Na2Mn2GeS6 [C2/m] by r²SCAN → electron band mass 3.20 m0
Na2AgAsS4 [I-4] by r²SCAN+rVV10 → electron band mass 1.10 m0
B2S3 [Cc] by r²SCAN → electron band mass 0.72 m0
Gd2ZnTiO6 [P21/c] by r²SCAN → electron band mass 2.90 m0
BaBe2(PO4)2 [P-3m1] by r²SCAN → electron band mass 0.69 m0
C14H18BrNOS [P2_1] by r²SCAN+rVV10 → electron band mass 2.60 m0
BaSrNI [R-3m] by r²SCAN+rVV10 → electron band mass 0.55 m0
potassium magnesium zinc bromide KMgZnBr5 [C2/c] by r²SCAN+rVV10 → electron band mass 0.35 m0
Ba2HgTe2F2 [P-4m2] by r²SCAN+rVV10 → electron band mass 0.31 m0
sodium tungsten oxide Na2W2O7 [Cmc2_1] by r²SCAN → electron band mass 2.00 m0
Na2SiO3 [Cmc2_1] by r²SCAN → electron band mass 0.48 m0
strontium vanadium oxide Sr2VO4 [P2_1/c] by r²SCAN+U → electron band mass 21.00 m0
ordered Sr0.5Ca0.5SiP2 [I-4] by r²SCAN → electron band mass 0.74 m0
RbKVSe2S [C2/m] by r²SCAN+rVV10 → electron band mass 2.30 m0
sodium copper manganese selenide NaCuMnSe2 [P3m1] by r²SCAN → electron band mass 0.24 m0
CsRbBrCl [F-43m] by r²SCAN+rVV10 → electron band mass 0.35 m0